At the r2SCAN level, triclinic Ti-Ta-Nb compound Ti₄Ta₂Nb₅ (P-1) shows a Vzz(Ta) of 3.10 ×10²¹ V/m², a η of the EFG at Ta of 0.40, a size of the Ta NMR quadrupolar coupling CQ of 238 MHz and a highest Ta NQR frequency of 50.1 MHz. At the r2SCAN level, monoclinic InZrF₅ (indium zirconium fluoride) (P2₁/c) shows a Vzz(In) of -1.83 ×10²¹ V/m², a η of the EFG at In of 0.18, a size of the In NMR quadrupolar coupling CQ of 34.2 MHz, a highest In NQR frequency of 5.68 MHz, a Vzz(Zr) of -6.32 ×10²¹ V/m² and a η of the EFG at Zr of 0.46. At the r2SCAN+rVV10 level, trigonal K₂LiRhBr₆ (potassium lithium rhodium bromide) (P-3m1) shows a Vzz(K) of 0.63 ×10²¹ V/m², a η of the EFG at K of 0.00, a size of the K NMR quadrupolar coupling CQ of 0.920 MHz, a highest K NQR frequency of 0.460 MHz, a Vzz(Li) of 0.021 ×10²¹ V/m² and a η of the EFG at Li of 0.00. At the r2SCAN+rVV10 level, cubic Rb₃TaTe₄ (rubidium tantalum telluride) (I-43m) shows a Vzz(Rb) of -5.32 ×10²¹ V/m², a η of the EFG at Rb of 0.00, a size of the Rb NMR quadrupolar coupling CQ of 17.2 MHz, a highest Rb NQR frequency of 8.58 MHz, a Vzz(Ta) of 0.00 ×10²¹ V/m² and a Vzz(Te) of 3.67 ×10²¹ V/m². According to r2SCAN, cation-ordered rock-salt Li₃NbO₄ has a Vzz(Li) of 0.04 ×10²¹ V/m², a η of the EFG at Li of 0.87, a size of the Li NMR quadrupolar coupling CQ of 0.039 MHz, a highest Li NQR frequency of 0.022 MHz, a Vzz(Nb) of 2.10 ×10²¹ V/m² and a η of the EFG at Nb of 0.00. At the r2SCAN level, monoclinic Li-Mg-Tl compound Li₆Mg₃Tl (P2₁/m) shows a Vzz(Tl) of 6.42 ×10²¹ V/m² and a η of the EFG at Tl of 0.89. According to r2SCAN+U, trigonal KBaUCl₆ (potassium barium uranium chloride) (P-31c) has a Vzz(K) of 0.68 ×10²¹ V/m², a η of the EFG at K of 0.00, a size of the K NMR quadrupolar coupling CQ of 0.997 MHz, a highest K NQR frequency of 0.498 MHz, a Vzz(Ba) of 6.44 ×10²¹ V/m² and a η of the EFG at Ba of 0.00. According to r2SCAN, orthorhombic Na₂DyMoO₄(PO₄) (Ibca) has a Vzz(Na) of -1.58 ×10²¹ V/m², a η of the EFG at Na of 0.50, a size of the Na NMR quadrupolar coupling CQ of 3.97 MHz, a highest Na NQR frequency of 2.07 MHz, a Vzz(Mo) of -4.96 ×10²¹ V/m² and a η of the EFG at Mo of 0.66. According to r2SCAN+rVV10, monoclinic Fr₃ScO₃ (francium scandium oxide) (C2/m) has a Vzz(Sc) of 5.77 ×10²¹ V/m², a η of the EFG at Sc of 0.34, a size of the Sc NMR quadrupolar coupling CQ of 30.7 MHz and a highest Sc NQR frequency of 6.50 MHz. At the r2SCAN+rVV10 level, orthorhombic Cs₂NaGeSb₂ (Ibam) shows a Vzz(Sb) of -28.0 ×10²¹ V/m², a η of the EFG at Sb of 0.49, a size of the Sb NMR quadrupolar coupling CQ of 368 MHz and a highest Sb NQR frequency of 106 MHz. At the r2SCAN level, tetragonal Ti-Nb-Pt compound Ti₂NbPt₉ (P4/mmm) shows a Vzz(Ti) of -0.34 ×10²¹ V/m², a η of the EFG at Ti of 0.00, a size of the Ti NMR quadrupolar coupling CQ of 2.06 MHz, a highest Ti NQR frequency of 0.441 MHz, a Vzz(Nb) of 1.42 ×10²¹ V/m² and a η of the EFG at Nb of 0.00. At the r2SCAN level, trigonal Sr₃Zn₂In₂Ge₄ (strontium zinc indium germanide) (P-3m1) shows a Vzz(Zn) of 10.3 ×10²¹ V/m², a η of the EFG at Zn of 0.00, a size of the Zn NMR quadrupolar coupling CQ of 30.5 MHz, a highest Zn NQR frequency of 9.15 MHz, a Vzz(In) of 6.71 ×10²¹ V/m² and a η of the EFG at In of 0.00.